crystal & system & theory & remark & result \\
\hline
amorphous InGaZnO4 (cooled at 270 K/ps) & O atom (neighbours Ga at 1.83 Å (which has 4 O), Ga at 1.93 Å (5 O), Zn at 1.95 Å (4 O)), defect-free, quenched sample 4, 1 eV broadening, energy scale calibrated to ZnO's measured peak & r2SCAN with half a core hole & not checked against measurements; a learned potential made the glass & peak cross-section of the O K-edge absorption (the only peak) 1.39 Mb \\
In-Ga-Zn oxide (amorphous, 1:1:4 metal atomic ratio) & O atom (of a hydroxyl; neighbours Ga at 1.94 Å (which has 5 O), Zn at 2.03 Å (4 O); H at 0.968 Å; 0.97 Å from the defect) at interstitial H (charge +1; as a hydroxyl; nearest metals Ga at 2.5 Å, Zn at 2.5 Å, Zn at 2.6 Å, Zn at 2.7 Å and In at 2.8 Å), broadened by 1 eV, energy scale aligned to the experimental peak of ZnO & LAK with a full core hole on r2SCAN geometries & not checked against measurements; a learned potential made the glass & peak cross-section of the O K-edge absorption (1st of 5 peaks) 0.91 Mb; peak cross-section of the O K-edge absorption (2nd of 5 peaks) 0.97 Mb; peak cross-section of the O K-edge absorption (3rd of 5 peaks) 1.14 Mb; peak cross-section of the O K-edge absorption (4th of 5 peaks) 0.68 Mb; peak cross-section of the O K-edge absorption (5th of 5 peaks) 0.57 Mb \\
amorphous In2O3 & O atom (neighbours In at 2.07 Å (which has 6 O), In at 2.24 Å (6 O), In at 2.25 Å (6 O), In at 2.28 Å (6 O)), defect-free, quenched sample 4, 1 eV broadening, energy scale calibrated to ZnO's measured peak & r2SCAN with half a core hole & not checked against measurements; a learned potential made the glass & peak cross-section of the O K-edge absorption (1st of 3 peaks) 1.48 Mb; peak cross-section of the O K-edge absorption (2nd of 3 peaks) 0.86 Mb; peak cross-section of the O K-edge absorption (3rd of 3 peaks) 0.43 Mb \\
amorphous In-Ga-Zn oxide (In:Ga:Zn = 5:1:6) & O atom (neighbours Ga at 1.91 Å (which has 4 O), Zn at 2.01 Å (4 O), In at 2.26 Å (5 O), In at 2.28 Å (5 O); 2.14 Å from the defect) at an O vacancy (charge +2; the missing O was bonded to 1 In, 1 Ga and 2 Zn; nearest metals Zn at 2.0 Å, Ga at 2.1 Å, In at 2.3 Å, Zn at 2.8 Å and Zn at 3.0 Å), 1 eV broadening, energy scale calibrated to ZnO's measured peak & LAK with a full core hole on r2SCAN geometries & not checked against measurements; a learned potential made the glass & peak cross-section of the O K-edge absorption (1st of 2 peaks) 1.11 Mb; peak cross-section of the O K-edge absorption (2nd of 2 peaks) 0.71 Mb \\
amorphous ternary oxide containing indium and zinc in a mole ratio of 1 to 3 & O atom (neighbours Zn at 1.97 Å (which has 4 O), Zn at 2.00 Å (4 O), Zn at 2.02 Å (5 O), In at 2.11 Å (6 O)), sample 1, generated by quenching, no defect introduced, smeared by 1 eV, energy axis anchored to the peak position measured for ZnO & r2SCAN with half a core hole & not checked against measurements; a learned potential made the glass & peak cross-section of the O K-edge absorption (1st of 3 peaks) 1.03 Mb; peak cross-section of the O K-edge absorption (2nd of 3 peaks) 1.09 Mb; peak cross-section of the O K-edge absorption (3rd of 3 peaks) 0.59 Mb \\
In-Ga-Zn oxide (amorphous, 1:3:6 metal atomic ratio) & O atom (neighbours Ga at 1.93 Å (which has 4 O), Zn at 1.96 Å (3 O), Zn at 1.97 Å (4 O), In at 2.25 Å (6 O); 2.26 Å from the defect) at an O vacancy (charge 0; the missing O was bonded to 2 In, 1 Ga and 1 Zn; nearest metals Zn at 1.8 Å, In at 1.8 Å, Ga at 2.3 Å, In at 2.6 Å and Zn at 3.3 Å), broadened by 1 eV, energy scale aligned to the experimental peak of ZnO & r2SCAN with a full core hole & not checked against measurements; a learned potential made the glass; it may ionize in a larger cell & peak cross-section of the O K-edge absorption (1st of 4 peaks) 0.91 Mb; peak cross-section of the O K-edge absorption (2nd of 4 peaks) 0.90 Mb; peak cross-section of the O K-edge absorption (3rd of 4 peaks) 0.55 Mb; peak cross-section of the O K-edge absorption (4th of 4 peaks) 0.36 Mb \\
In-Ga-Zn oxide (amorphous, 1:3:2 metal atomic ratio) & O atom (neighbours Ga at 1.87 Å (which has 4 O), Zn at 1.95 Å (4 O), In at 2.15 Å (6 O), In at 2.24 Å (6 O)), sample 2, generated by quenching, no defect introduced, smeared by 1 eV, energy axis anchored to the peak position measured for ZnO & r2SCAN with half a core hole & not checked against measurements; a learned potential made the glass & peak cross-section of the O K-edge absorption (1st of 3 peaks) 1.02 Mb; peak cross-section of the O K-edge absorption (2nd of 3 peaks) 0.99 Mb; peak cross-section of the O K-edge absorption (3rd of 3 peaks) 1.03 Mb \\
In-Ga-Zn oxide (amorphous, 10:1:1 metal atomic ratio) & O atom (of a hydroxyl; neighbours In at 2.12 Å (which has 6 O), In at 2.27 Å (5 O), In at 2.31 Å (6 O); H at 1.002 Å; 1.0 Å from the defect) at interstitial H (charge +1; as a hydroxyl; nearest metals In at 2.7 Å, In at 2.7 Å, In at 2.8 Å, In at 2.8 Å and In at 2.9 Å), broadened by 1 eV, energy scale aligned to the experimental peak of ZnO & LAK with a full core hole on r2SCAN geometries & not checked against measurements; a learned potential made the glass & peak cross-section of the O K-edge absorption (1st of 2 peaks) 0.84 Mb; peak cross-section of the O K-edge absorption (2nd of 2 peaks) 1.33 Mb \\